[r2SCAN on HSE06 geometries] monoclinic HfO2 (space group P21/c), Zr on Hf's site next to interstitial H, charge 0, spin 1/2, about C1 symmetry, nucleus: Hf with 7 O at 2.05 to 2.25 Å, 3.34 Å from the atom with the most spin (remark: hardly checked against measurements for such a metal; this charge is never the stable one; the isotropic part lacks core polarization): Hf-177 isotropic HFCC = 10.3 MHz, ¹⁷⁷Hf anisotropic hyperfine parameter b (A∥ = a + 2b) = -0.59 MHz